Q: What does rev-vdW-DF2 give for HfSnS3Se (P3m1) (+2.4% uniaxial strain along [1-100], other dimensions held)?
A: The hole effective mass m_h* harmonically averaged over directions is 0.322 m_0, the E_strain is 5.023 meV per atom and the σ_uniaxial (tensile > 0) is 2.825 GPa.

Task: estimate the DFT (r2SCAN) result for PbCdSe2 (R-3m).
Answer: hole effective mass m_h* harmonically averaged over directions 0.519 m_0

Task: estimate the WC result for YSc2In2N5 (R3m) (+3% biaxial strain in the (0001) plane).
Answer: hole effective mass m_h* harmonically averaged over directions 0.600 m_0

Q: What does DFT (PBEsol) give for InGa3Al2N6 (Cm) (+1% uniaxial strain along [010])?
A: The hole effective mass m_h* harmonically averaged over directions is 0.608 m_0, the E_strain is 0.920 meV per atom and the σ_uniaxial (tensile > 0) is 2.604 GPa.

Task: estimate the r2SCAN+D3(BJ) result for Ga4SeS3 (P3m1) (+1.5% biaxial strain in the (0001) plane, other dimensions held).
Answer: hole effective mass m_h* harmonically averaged over directions 0.433 m_0, E_strain 4.024 meV per atom and average in-plane stress (tensile positive) 2.099 GPa

Task: estimate the DFT (PBEsol) result for Sc2BiAlO6 (P-6m2).
Answer: hole effective mass m_h* harmonically averaged over directions 0.904 m_0

Q: What does DFT (PBE) give for Sr3SiSe (P3m1) (at 1 GPa) (remark: doubtful)?
A: The hole effective mass m_h* harmonically averaged over directions is 0.474 m_0.

Q: What does vdW-DF-C09 give for ordered CuAl0.5Ga0.5O2 (P312) (remark: doubtful)?
A: The hole effective mass m_h* harmonically averaged over directions is 4.088 m_0.

Task: estimate the PW91 result for Ba4GeSeTe4 (R3m).
Answer: hole effective mass m_h* harmonically averaged over directions 0.556 m_0

Q: What does PBE+D3(BJ) give for ordered Na0.5Li0.5Cl0.5Br0.5 (R3m) (remark: doubtful)?
A: The hole effective mass m_h* harmonically averaged over directions is 1.036 m_0.

Q: What does DFT (r2SCAN) give for h-boron nitride (+2% biaxial strain in the (0001) plane, other dimensions held) (remark: doubtful)?
A: The hole effective mass m_h* harmonically averaged over directions is 1.004 m_0.

Q: What does DFT-LDA give for B6N5As (R32)?
A: The hole effective mass m_h* harmonically averaged over directions is 0.429 m_0.

Task: estimate the DFT (PBEsol) result for Sc3In3GaN7 (R3m).
Answer: hole effective mass m_h* harmonically averaged over directions 0.465 m_0

Task: estimate the DFT (PBEsol) result for CdZnSnO4 (Pmma) (+3% uniaxial strain along [001], other dimensions held) (remark: doubtful: the gap is so narrow that the bands may be inverted).
Answer: hole effective mass m_h* harmonically averaged over directions 2.886 m_0

Q: What does mBJ give for CaHgC2O6 (R-3)?
A: The hole effective mass m_h* harmonically averaged over directions is 2.190 m_0.

Q: What does DFT (PBEsol) give for ordered LiTa0.5Nb0.5O3 (R-3) (+1% uniaxial strain along [11-20]) (remark: doubtful)?
A: The hole effective mass m_h* harmonically averaged over directions is 1.696 m_0.

Q: What does DFT (r2SCAN) give for SnGeN2 (Ima2) (-1.5% biaxial strain in the (001) plane)?
A: The hole effective mass m_h* harmonically averaged over directions is 0.567 m_0, the E_strain is 5.427 meV per atom and the average in-plane stress (tensile positive) is -3.966 GPa.

Task: estimate the DFT (PBE) result for CdHgZnTe3 (Cc) (remark: doubtful: the gap is so narrow that the bands may be inverted).
Answer: hole effective mass m_h* harmonically averaged over directions 0.067 m_0

Measurements on unstrained GaAs (F-43m) find a hole mass of 0.5 m_e (averaged).
Task: estimate the WC result for GaAs (F-43m) (on the lattice of GaP).
Answer: hole effective mass m_h* harmonically averaged over directions 0.139 m_0

Q: What does LDA (VWN) give for ordered Ba0.5Sr0.5HfO3 (Fm-3m) (remark: doubtful)?
A: The hole effective mass m_h* harmonically averaged over directions is 1.248 m_0.

Task: estimate the DFT-LDA result for ordered GeS0.25Se0.75 (Pm) (+2% biaxial strain in the (001) plane, other dimensions held).
Answer: hole effective mass m_h* harmonically averaged over directions 0.548 m_0, E_strain 6.021 meV per atom and average in-plane stress (tensile positive) 2.154 GPa

Q: What does TPSS give for K4ZnP2 (C222_1) (+4.5% biaxial strain in the (001) plane) (remark: doubtful)?
A: The hole effective mass m_h* harmonically averaged over directions is 1.503 m_0.

Task: estimate the WC result for HfSiC2 (P3m1).
Answer: hole effective mass m_h* harmonically averaged over directions 0.778 m_0

Q: What does DFT (PBEsol) give for AlBAs2 (I2_12_12_1) (-3% uniaxial strain along [001], other dimensions held)?
A: The hole effective mass m_h* harmonically averaged over directions is 0.262 m_0, the E_strain is 7.094 meV per atom and the σ_uniaxial (tensile > 0) is -4.234 GPa.

Q: What does DFT (PBEsol) give for a sheet of SnGeSb4Te8 (+1% biaxial strain in its plane)?
A: The hole effective mass m_h* harmonically averaged over directions is 0.365 m_0, the E_strain is 1.204 meV per atom and the avg. in-plane σ_2D (tension > 0) is 1.047 N/m.

Q: What does DFT (PBEsol) give for Na2Zn2O3 (P2_1/c) (-2.4% biaxial strain in the (100) plane)?
A: The hole effective mass m_h* harmonically averaged over directions is 0.667 m_0, the E_strain is 6.384 meV per atom and the average in-plane stress (tensile positive) is -2.839 GPa.

Task: estimate the DFT (PBE) result for ordered Mg0.6Zn0.4O (R-3m) (-1.5% uniaxial strain along [0001]).
Answer: hole effective mass m_h* harmonically averaged over directions 1.192 m_0, E_strain 2.025 meV per atom and σ_uniaxial (tensile > 0) -4.138 GPa

Task: estimate the DFT-LDA result for CdI2-type MgI2 (P-3m1) (+1.2% biaxial strain in the (0001) plane).
Answer: hole effective mass m_h* harmonically averaged over directions 0.574 m_0

Task: estimate the DFT (PBEsol) result for ordered Si0.25Ge0.75O2 (C2) (+2% uniaxial strain along [010]).
Answer: hole effective mass m_h* harmonically averaged over directions 2.768 m_0, E_strain 0.377 meV per atom and σ_uniaxial (tensile > 0) 0.704 GPa

Q: What does rev-vdW-DF2 give for WSeTe (P-6m2)?
A: The hole effective mass m_h* harmonically averaged over directions is 0.638 m_0.

Task: estimate the DFT (PBEsol) result for rutile hafnia (+1.6% biaxial strain in the (001) plane).
Answer: hole effective mass m_h* harmonically averaged over directions 2.116 m_0, E_strain 7.049 meV per atom and average in-plane stress (tensile positive) 5.897 GPa

Q: What does DFT-LDA give for GeSi5C6 (P31m) (+0.5% biaxial strain in the (10-10) plane)?
A: The hole effective mass m_h* harmonically averaged over directions is 0.698 m_0, the E_strain is 0.909 meV per atom and the average in-plane stress (tensile positive) is 2.808 GPa.